Calculated properties

| Formula | Space group | System | Method | Remark | Result |
|---|---|---|---|---|---|
| wurtzite gallium(III) nitride | - | B atom occupying a Ga lattice site adjacent to a Sc atom occupying a Ga lattice site (B_Ga–Sc_Ga), charge +1, spin 1/2, about Cs symmetry, nucleus: N with 3 Ga at 1.94 to 1.96 Å, with the most spin | DFT-HSE06 | - | isotropic ¹⁴N hyperfine coupling a 32.0 MHz; axial ¹⁴N hyperfine coupling b (A∥ = a + 2b) 37.7 MHz; quadrupole coupling eQVzz/h of ¹⁴N 4.44 MHz; field-gradient asymmetry η 0.05; net spin on the atom (in its Voronoi cell) 0.831 electrons; net s spin on the atom (in its PAW sphere) 0.022 electrons |
| beta-silicon nitride | - | Ir atom occupying a Si lattice site (Ir_Si), charge -1, spin 1, about Cs symmetry, nucleus: N with 2 Si at 1.66 Å and 1 Ir at 2.03 Å, 2.03 Å from the atom with the most spin, mean of 2 alike | PBEsol on HSE06 geometries | the ground state is unsure | isotropic ¹⁴N hyperfine coupling a 5.32 MHz; axial ¹⁴N hyperfine coupling b (A∥ = a + 2b) 2.22 MHz; quadrupole coupling eQVzz/h of ¹⁴N -1.77 MHz; net spin on the atom (in its Voronoi cell) 0.158 electrons |
| disilicon dinitride oxide (Si2N2O) | Cmc21 | F atom occupying an O lattice site adjacent to N on the O site (F_O–N_O), charge +1, spin 1/2, about Cs symmetry, nucleus: N with 3 Si at 1.68 to 1.74 Å, 2.64 Å from the atom with the most spin, mean of 2 alike | DFT-HSE06 | - | isotropic ¹⁴N hyperfine coupling a 8.71 MHz; axial ¹⁴N hyperfine coupling b (A∥ = a + 2b) 2.58 MHz; quadrupole coupling eQVzz/h of ¹⁴N -1.85 MHz; field-gradient asymmetry η 0.19; net spin on the atom (in its Voronoi cell) 0.044 electrons; net s spin on the atom (in its PAW sphere) 0.004 electrons |
| wurtzite aluminum nitride | - | Hf atom occupying an Al lattice site adjacent to an Y atom occupying an Al lattice site (Hf_Al–Y_Al), charge -1, spin 1, about Cs symmetry, nucleus: N with 3 Al at 1.86 to 1.88 Å, 1 Hf at 2.12 Å and 1 Y at 2.97 Å, 2.12 Å from the atom with the most spin | PBEsol on HSE06 geometries | - | isotropic ¹⁴N hyperfine coupling a 3.47 MHz; axial ¹⁴N hyperfine coupling b (A∥ = a + 2b) -0.69 MHz; quadrupole coupling eQVzz/h of ¹⁴N -0.94 MHz; net spin on the atom (in its Voronoi cell) 0.092 electrons |
| β-gallium(III) oxide | C2/m | N atom occupying an O lattice site adjacent to a Sn atom occupying a Ga lattice site (N_O–Sn_Ga), charge +1, spin 1/2, on the Ga site with 6 O at a mean 2.00 Å and the O site with 3 Ga at a mean 1.87 Å, about Cs symmetry, nucleus: N with 2 Ga at 1.89 Å and 1 Sn at 2.05 Å, part of the defect and with the most spin | DFT-HSE06 | - | isotropic ¹⁴N hyperfine coupling a 34.3 MHz; axial ¹⁴N hyperfine coupling b (A∥ = a + 2b) 41.2 MHz; quadrupole coupling eQVzz/h of ¹⁴N 4.12 MHz; field-gradient asymmetry η 0.23; net spin on the atom (in its Voronoi cell) 0.878 electrons; net s spin on the atom (in its PAW sphere) 0.023 electrons |
| h-BN | P63/mmc | C on B's site next to a vacancy of B, at the measured lattice, charge -1, spin 1/2, about Cs symmetry, nucleus: N with 2 B at 1.39 Å, with the most spin | r2SCAN on HSE06 geometries | in a test radical the isotropic part was over 25% off the all-electron value | isotropic ¹⁴N hyperfine coupling a 110 MHz; axial ¹⁴N hyperfine coupling b (A∥ = a + 2b) 22.7 MHz |
| bixbyite indium(III) oxide | Ia-3 | N atom occupying an O lattice site adjacent to a Zn atom occupying an In lattice site (N_O–Zn_In), charge +2, spin 1, on the In site with 6 O at a mean 2.19 Å, about C1 symmetry, nucleus: N with 1 O at 1.26 Å and 1 Zn at 2.21 Å, part of the defect and with the most spin | DFT-HSE06 | - | isotropic ¹⁴N hyperfine coupling a 19.2 MHz; axial ¹⁴N hyperfine coupling b (A∥ = a + 2b) -17.2 MHz; quadrupole coupling eQVzz/h of ¹⁴N 1.88 MHz; field-gradient asymmetry η 0.12; net spin on the atom (in its Voronoi cell) 1.219 electrons; net s spin on the atom (in its PAW sphere) 0.028 electrons |
| monoclinic zirconium dioxide | P21/c | Mg atom occupying a Zr lattice site adjacent to a N atom occupying an O lattice site (Mg_Zr–N_O), charge +2, spin 1/2, on the O site with 3 Zr at a mean 2.09 Å, about C1 symmetry, nucleus: N with 2 O at 1.31 to 1.36 Å, 1 Mg at 2.03 Å and 1 Zr at 2.63 Å, part of the defect and with the most spin | DD-PBE0 on HSE06 geometries | - | isotropic ¹⁴N hyperfine coupling a 25.8 MHz; axial ¹⁴N hyperfine coupling b (A∥ = a + 2b) 33.5 MHz; quadrupole coupling eQVzz/h of ¹⁴N 4.79 MHz; net spin on the atom (in its Voronoi cell) 0.545 electrons |
| m-hafnia | - | N atom occupying an O lattice site adjacent to a Ti atom occupying a Hf lattice site (N_O–Ti_Hf), charge 0, spin 1/2, on the O site with 3 Hf at a mean 2.08 Å, about C1 symmetry, nucleus: N with 1 Ti at 1.95 Å and 2 Hf at 2.16 to 2.22 Å, part of the defect and with the most spin | DFT-HSE06 | this charge is never the stable one | isotropic ¹⁴N hyperfine coupling a 19.1 MHz; axial ¹⁴N hyperfine coupling b (A∥ = a + 2b) 36.3 MHz; quadrupole coupling eQVzz/h of ¹⁴N 6.05 MHz; field-gradient asymmetry η 0.19; net spin on the atom (in its Voronoi cell) 0.851 electrons; net s spin on the atom (in its PAW sphere) 0.017 electrons |
| α-quartz GeO2 | P3121 | Al on Ge's site next to N on O's site, charge 0, spin 1, about C1 symmetry, nucleus: N with 1 Ge at 1.88 Å and 1 Al at 1.97 Å, part of the defect and with the most spin | DFT-HSE06 | - | isotropic ¹⁴N hyperfine coupling a 23.9 MHz; axial ¹⁴N hyperfine coupling b (A∥ = a + 2b) -22.1 MHz; quadrupole coupling eQVzz/h of ¹⁴N -4.27 MHz; field-gradient asymmetry η 0.02; net spin on the atom (in its Voronoi cell) 1.836 electrons; net s spin on the atom (in its PAW sphere) 0.041 electrons |